Formula & Symmetry & Case & Method & Remark & ω$_{max}$(Γ) [1/cm] \\
\hline
In$_4$Ir & Im-3m & - & PET-OMat-S (machine-learned potential) & without LO-TO splitting & 202 \\
Ba$_2$Na$_2$O$_2$S$_4$U & P-1 & - & DFT-r2SCAN & without LO-TO splitting & 680 \\
CuGa$_2$Pd & P4/mmm & - & HSE03 & without LO-TO splitting & 197 \\
B$_2$Ir$_3$U & P6/mmm & uniaxial strain ε = +1.5% along [0001] & PET-OMat-S (machine-learned potential) & without LO-TO splitting & 647 \\
C$_4$H$_{10}$O & P1 & at p = 3 GPa & r²SCAN+D3(BJ) & without LO-TO splitting & 3345 \\
AlTaW$_2$ & Fm-3m & - & DFT-PBEsol & without LO-TO splitting & 312 \\
Ge$_3$Hf$_3$O$_{18}$Y$_4$ & Cm & - & MACE-MPA-0 (machine-learned potential) & without LO-TO splitting & 864 \\
Cd$_3$SeTe$_2$ & I4/mmm & - & WC & without LO-TO splitting & 136 \\